Simulation summary

InGa<sub>4</sub>AsSb<sub>4</sub> [Imm2]
functional: hybrid DFT (HSE06)
formation energy: -0.27 eV atom⁻¹